Simulation summary

When Ta grain boundary diffusion along the Σ9 (221)[1-10] symmetric tilt boundary in fcc Cu is calculated with RPBE (remark: the same calculation in r2SCAN missed its lab check), the Arrhenius activation energy for diffusion along [1-10], including any point-defect formation term is 1.11 eV and the Arrhenius activation energy for diffusion along [11-4], including any point-defect formation term is 1.17 eV.